| compound | space group | system | method | adsorption energy E_ads of H at the r2SCAN level [eV] |
|---|---|---|---|---|
| rocksalt hafnium mononitride | - | (100) slab | DFT (r2SCAN) | -0.70 |
| AlHf3C | Cmcm | (100) slab, slab: large | DFT (r2SCAN) | -1.089 |